Task: estimate the r²SCAN+DMFT at 600 K with no U on the anions result for Ga2Ti5N3 in R-3m.
Answer: optical spectral weight ratio SW_DMFT/SW_band (0.5 eV cutoff) 101 %, visible light transmittance of a 10 nm metal film (DMFT) 25 %, solar absorptance α_s of a planar surface (DMFT) 41.4 %, DMFT absorption coefficient at 5000 nm 25.7 per μm, reflectance at a wavelength of 5000 nm from dynamical mean-field theory 84 % and paramagnetic gap from the DMFT optics calculation 0.0 eV

Q: What does r2SCAN give for Er3B5O12 in Pmna?
A: The mean atomic volume is 9 Å3/atom.

Task: estimate the strained cells' stresses (r²SCAN+rVV10) result for InSbSe3 in P2_1/m.
Answer: longitudinal elastic constant supplied to AMSET 65 GPa

Task: estimate the r2SCAN result for Ti3CO2 in Fddd.
Answer: modulus of elasticity in shear 133 GPa and elastic modulus 334 GPa

Q: What does r2SCAN give for Fe4AlGe in C2/m?
A: The heat of formation is -0.1 eV atom⁻¹.

Task: estimate the r2SCAN result for Th5Ge4S(310) surface in I4/m.
Answer: E_surf 0.9 J/m^2

Q: What does r2SCAN give for Mn3Co4Si in I4/mmm?
A: The largest site-resolved magnetic moment is 3.12 μB, the magnetization is 1.69 T, the absolute spin polarisation at the Fermi level is 99 % and the magnetic energy difference ΔE = E_other − E_FM (lowest-energy other order) is 106 meV per magnetic atom.

Task: estimate the r2SCAN result for D019 Fe3Ga in P6_3/mmc.
Answer: largest site-resolved magnetic moment 2.61 μB, magnetization 1.76 T, absolute spin polarisation at the Fermi level 22 % and magnetic energy difference ΔE = E_other − E_FM (lowest-energy other order) 61 meV per magnetic atom
When Fe3Ga (Fm-3m) is measured, the ordered moment is 2.18 μB (for Fe, 298 K, site D).

Q: What does r²SCAN, with independent particles give for Mg3Mn2Co7 in R-3m?
A: The k_film(365 nm) is 2.59 and the n_film(365 nm) is 1.73.

Q: What does r2SCAN give for Ti3GeO8 in Cmmm?
A: The mean atomic volume is 10 Å3/atom.

Task: estimate the r2SCAN result for LiMg3Ga3 in C2/m.
Answer: incompressibility 47 GPa

Q: What does r2SCAN give for scheelite-type yttrium orthovanadate(112) surface?
A: The E_surf is 1.0 J/m^2.

Q: What does PBEsol give for V3N2 in Pmn2_1?
A: The modulus of elasticity in shear is 171 GPa and the elastic modulus is 430 GPa.

Q: What does r²SCAN+rVV10 give for Pd2In3(10-10) surface in P-3m1?
A: The work function Φ is 4.4 eV.

Q: What does r2SCAN give for Zr3SnO8 in P-43m?
A: The lattice contribution to the thermal conductivity along a at 300 K (Boltzmann transport, r2SCAN functional) is 4.08 W m-1 K-1, the phonon thermal conductivity along b at 300 K from r²SCAN Boltzmann transport calculations is 4.08 W m-1 K-1, the r2SCAN BTE lattice thermal conductivity along c at 300 K is 4.08 W m-1 K-1, the phonon MFP at 50% of cumulative κ_L at 300 K from the Boltzmann transport equation with r2SCAN is 5.1 nm, the isotope-pure κ_ph at T = 300 K, averaged over directions (BTE, r2SCAN) is 4.10 W m-1 K-1 and the four-phonon contribution to the total scattering rate of heat-carrying phonons at 300 K (BTE, r2SCAN) is 12.6 %.

Q: What does PBEsol give for HfTi2 in P6/mmm?
A: The magnetic moment is 0.0 Bohr magnetons per atom.

Task: estimate the Kwant, on bands from HSE06 with spin-orbit coupling result for stishovite (SiO2) in P42/mnm (remark: or more).
Answer: tunnelling resistance at zero bias 5 log₁₀ of Ω cm²

Task: estimate the PBEsol result for La2MgNiO6 in R-3 (temperature: 300).
Answer: κ_L along the c axis at 300 K from the phonon BTE with PBEsol 2.49 W m-1 K-1

Task: estimate the r²SCAN, without spin-orbit coupling, over all directions result for CaBi4O9 in P2/c.
Answer: conduction-band effective mass 1.22 mₑ

Q: What does r2SCAN give for LuAP perovskite?
A: The highest principal lattice thermal conductivity (LTC) at 300 K from an r2SCAN phonon BTE calculation is 11.55 W m-1 K-1.

Q: What does r²SCAN+U+rVV10 give for orthorhombic CaMoO3?
A: The heat of formation is -2.7 eV atom⁻¹.
In experiments on it, the formation enthalpy is -296 kcal/mol (298 K).

Task: estimate the r²SCAN+U result for CaLaFeSnO6 in P2_1.
Answer: mass density 6.00 g/cc and formation energy with respect to competing phases 30 meV atom⁻¹

Task: estimate the r2SCAN result for CdPo (cadmium polonide) in F-43m (remark: without scattering by electrons).
Answer: lattice contribution to the thermal conductivity along a at 300 K (Boltzmann transport, r2SCAN functional) 3.71 W m-1 K-1, phonon thermal conductivity along b at 300 K from r²SCAN Boltzmann transport calculations 3.71 W m-1 K-1, r2SCAN BTE lattice thermal conductivity along c at 300 K 3.71 W m-1 K-1, isotope-pure κ_ph at T = 300 K, averaged over directions (BTE, r2SCAN) 3.72 W m-1 K-1 and highest principal lattice thermal conductivity (LTC) at 300 K from an r2SCAN phonon BTE calculation 3.71 W m-1 K-1

Q: What does r²SCAN+rVV10 give for the (110) surface of Na5WO4N in Cmc21?
A: The E_vac − E_VBM is 3.9 eV.

Task: estimate the PBEsol result for Hf5TaC6 in C2/m.
Answer: resistivity ρ at 300 K 13 uOhm cm

Q: What does r2SCAN give for a (100) slab of Ag6Si2O7 (silver pyrosilicate) in P2/c?
A: The E_surf is 0.5 J/m^2.

Task: estimate the r²SCAN with the coupling to phonons result for Sr3Cu2Si3 in Cmcm.
Answer: γ (r2SCAN, with SOC correction if any) 13.83 mJ/(mol K²)

Task: estimate the r2SCAN result for Bi3ScS6 in R-3.
Answer: highest principal lattice thermal conductivity (LTC) at 300 K from an r2SCAN phonon BTE calculation 1.20 W m-1 K-1

Task: estimate the r2SCAN result for RbTaO3 (rubidium tantalate) in R3m.
Answer: magnetic moment 0.0 Bohr magnetons per atom

Q: What does HSE06+D3 give for PbS2 (lead(IV) sulfide) in P6_3mc?
A: The calculated E_g is 0.7 eV.

Q: What does Boltzmann equation in r²SCAN+rVV10, with Se's mass set to 127.6 give for Re2SeS3 in P-1 (temperature: 300, mass of: Se, mass: 127.6)?
A: The average lattice thermal conductivity at 300 K (BTE, r2SCAN) with the atomic mass of one element changed is 33.99 W m-1 K-1, the mean phonon thermal conductivity of the isotopically pure crystal at 300 K from the Boltzmann transport equation in r2SCAN, with the mass of one element altered is 34.84 W m-1 K-1, the r²SCAN BTE mode-averaged phonon linewidth normalized by frequency at 300 K with mass substitution on one element is 0.32 %, the share of κ_lat due to interband phonon tunnelling at 300 K (r2SCAN, Boltzmann equation, mass substitution on one element) is 0.15 %, the four-phonon scattering fraction for heat-carrying modes at 300 K from the Boltzmann transport equation with r2SCAN and an altered atomic mass for one element is 1.5 % and the phonon mean free path at 50% cumulative lattice thermal conductivity at 300 K (BTE, r2SCAN, one element's mass changed) is 209.4 nm.

Q: What does r2SCAN give for Ba3CoO5 in P4/ncc?
A: The mean atomic volume is 17 Å3/atom.